DFT results

compound & space group & theory & highest phonon frequency [cm-1] & highest longitudinal phonon frequency at gamma [cm-1] & mean phonon frequency [cm-1] & Debye temperature of the mean phonon frequency [K] & widest phonon gap [cm-1] & zero point energy [meV/atom] \\
\hline
F8 Ni2 Pd1 & C2/m & r2SCAN+U & 649 & 649 & 303 & 581 & 70 & 56.3 \\
CaSiF₆ (calcium hexafluorosilicate) & R-3 & r2SCAN & 838 & 838 & 361 & 692 & 132 & 67.1 \\